## ordered HfTa0.25Nb0.75N2 (Pm), neutral tantalum-on-niobium antisite (Ta(Nb)) (site 1 of 3), 32-site supercell
r2SCAN-L results
density of states within about 0.4 eV of the Fermi level: 0.263 states/eV per atom

## YCuP (11-20) surface (P-6m2), 9.7 Å thick
v2-sregTM results
work function: 3.73 eV